Simulation summary

## a-InGaZnO4 (cooling rate 270 K/ps), O atom (bonded to 2 In and 1 Ga; to 3 In and 1 Ga without the defect; 2.30 Å from the defect) at an O vacancy (charge +2; the missing O was bonded to 2 In, 1 Ga and 1 Zn; nearest metals In at 2.3 Å, Zn at 2.5 Å, In at 3.0 Å, Ga at 3.3 Å and Ga at 3.4 Å)
DFT (r2SCAN) results
remark: such values missed their lab check; a learned potential made the glass; includes a lasting rearrangement of the glass
¹⁷O quadrupolar coupling constant C_Q: -4.34 MHz
quadrupolar asymmetry parameter η_Q: 0.86